* CrB-type TaB, under biaxial strain of +1.6% in the (001) plane: GGA-PBEsol lowest optical phonon frequency at Γ (imaginary shown as negative) 160.8 1/cm
* Zr2CoSi2 (space group C2/m): GGA-PBEsol lowest optical phonon frequency at Γ (imaginary shown as negative) 121.1 1/cm
* LaLuV2O8 (space group I-4m2), +1% biaxial strain in the (001) plane: GGA-PBEsol lowest optical phonon frequency at Γ (imaginary shown as negative) 88.95 1/cm, direction-averaged optical dielectric constant 4.334, direction-averaged n(0) 2.082, birefringence (ne − no) 0.217
* W₂IrPt (space group Pmm2): GGA-PBEsol lowest optical phonon frequency at Γ (imaginary shown as negative) 105.1 1/cm, electron-phonon interaction constant lambda 0.283, electron MFP at 300 K 9.364 nm
* In₂Ga₅Sb₇ (space group R3m): MACE-MPA-0+D3(BJ) (machine-learned potential) lowest optical phonon frequency at Γ (imaginary shown as negative) 21.35 1/cm
* MgCd3Te4 (space group P-4m2): HSE lowest optical phonon frequency at Γ (imaginary shown as negative) 34.62 1/cm
* Mg₂Ti₂Au₂AgZn (space group P4̄m2): GGA-PBEsol lowest optical phonon frequency at Γ (imaginary shown as negative) 41.44 1/cm, phonon contribution to the basal-plane electrical resistivity at 300 K 25.86 μΩ cm, phonon contribution to the c-axis resistivity at 300 K 28.10 μΩ cm, electron-phonon interaction constant lambda 0.231, electron MFP at 300 K 8.013 nm
* L10 CoPt, [110] axis strained uniaxially by -2.4%: GGA-PBEsol lowest optical phonon frequency at Γ (imaginary shown as negative) 147.5 1/cm